Simulation summary

| crystal | space group | theory | remark | formation energy [eV per atom] | experiment |
|---|---|---|---|---|---|
| monoclinic Hf3Co2Si4 | C2/m, No. 12 | HSE06 hybrid DFT | - | -0.67 | - |
| Ir2RhS8 | P-1 | r2SCAN meta-GGA | - | -0.46 | - |
| monoclinic Al12Cu4IrAgPt2 | Cm, No. 8 | DFT (PBEsol) | - | -0.46 | - |
| orthorhombic MoTi2Ge2Si4 | C222, No. 21 | mBEEF | doubtful: it includes the strain energy of another functional's geometry | -0.39 | - |
| orthorhombic SnLa3Sb2 | Immm, No. 71 | DFT (PBEsol) | - | -1.02 | - |
| tetragonal Rh2Ti2Y | I4/mmm, No. 139 | HSE06 hybrid DFT | doubtful: it includes the strain energy of another functional's geometry | -0.81 | - |
| BGO (Bi4Ge3O12) | - | MS-PBEl | doubtful: it includes the strain energy of another functional's geometry | -1.39 | - |
| tetragonal CoRh4 | I4/m, No. 87 | r2SCAN meta-GGA | - | 0.03 | - |
| hexagonal Al3Co | P63/mmc, No. 194 | rVV10 | doubtful: it includes the strain energy of another functional's geometry | -0.38 | Al3Co (phase not stated): formation enthalpy = -36.4 kcal/mol (298 K) |
| orthorhombic SnPbSe2 | Cmmm, No. 65 | HSE06 hybrid DFT | doubtful: it includes the strain energy of another functional's geometry | -0.50 | - |
| cubic SnCd6O8 | Fm-3m, No. 225 | DFT (PBEsol) | - | -1.22 | - |
| tetragonal WSi2C3 | I-4m2, No. 119 | rMS-RPBEl | doubtful: it includes the strain energy of another functional's geometry | 0.29 | - |
| rhombohedral Ge3Si3C8 | R3m, No. 160 | r2SCAN meta-GGA | - | 0.28 | - |
| HgZn4S3Se2 | Imm2 | DFT (PBEsol) | - | -0.63 | - |
| Pd9ZnBi2 | P4/mmm | PET-MAD-S 1.6 (machine-learned potential) | - | -0.29 | - |
| monoclinic Sn6Pb6S8Te3Se | Cm, No. 8 | PET-OMAD-S (machine-learned potential) | - | -0.45 | - |